Task: estimate the PET-OMat-S (machine-learned potential) result for CdS2SeTeZn3 in No. 25.
Answer: atomic volume 25 Å³/atom

Task: estimate the bond-order (force field) result for ordered CdSe0.5Te0.5 in No. 156.
Answer: atomic volume 31 Å³/atom

Q: What does PET-MAD-S 1.6 (machine-learned potential) give for BGe2V in No. 156?
A: The atomic volume is 15 Å³/atom.

Q: What does PBEsol give for GaBN2 in P3m1?
A: The atomic volume is 9 Å³/atom.